r2SCAN+SOC gives Ca$_{2}$MgPd$_{2}$ (Immm) (remark: not checked against measurements) a λ$_{e}$-ph of 0.170, a λ$_{tr}$ (∥ a) of 0.162, an electron–phonon transport coupling parameter λ$_{tr}$ for current along b of 0.175, a λ$_{tr}$,c of 0.164 and a logarithmically averaged phonon energy ħω_log of 13.9 meV.

r2SCAN+SOC gives Pd$_{5}$ZnP (P4/mmm) (remark: not checked against measurements) a λ$_{e}$-ph of 0.226, a λ$_{tr}$ (∥ a) of 0.232, a λ$_{tr}$,c of 0.245 and a logarithmically averaged phonon energy ħω_log of 13.1 meV.

DFT (PBEsol) gives Ti$_{2}$PbC (P6$_{3}$/mmc) (remark: not checked against measurements) a λ$_{e}$-ph of 0.310, a λ$_{tr}$ (∥ a) of 0.343, a λ$_{tr}$,c of 0.356 and a logarithmically averaged phonon energy ħω_log of 26.4 meV.

RPBE predicts that L12 YIn$_{3}$ (remark: not checked against measurements) has a λ$_{e}$-ph of 0.527, a transport lambda from the Eliashberg transport spectral function, 2∫α²_trF(ω)/ω dω of 0.524 and a logarithmically averaged phonon energy ħω_log of 10.3 meV.

RPBE gives LiPd (P$\bar{6}$m2) (remark: not checked against measurements) a λ$_{e}$-ph of 0.108, a λ$_{tr}$ (∥ a) of 0.0958, a λ$_{tr}$,c of 0.0947 and a logarithmically averaged phonon energy ħω_log of 15.3 meV.

r2SCAN meta-GGA gives half-Heusler MgPdSb (F-43m) (remark: not checked against measurements) a λ$_{e}$-ph of 0.357, a transport lambda from the Eliashberg transport spectral function, 2∫α²_trF(ω)/ω dω of 0.355 and a logarithmically averaged phonon energy ħω_log of 13.3 meV.

r2SCAN+SOC predicts that MgIn3 (Pm-3m) (remark: not checked against measurements) has a λ$_{e}$-ph of 0.581, a transport lambda from the Eliashberg transport spectral function, 2∫α²_trF(ω)/ω dω of 0.527 and a logarithmically averaged phonon energy ħω_log of 7.60 meV.

DFT (PBEsol) gives L12 PtCu$_{3}$ (remark: not checked against measurements) a λ$_{e}$-ph of 0.131, a transport lambda from the Eliashberg transport spectral function, 2∫α²_trF(ω)/ω dω of 0.146 and a logarithmically averaged phonon energy ħω_log of 14.9 meV.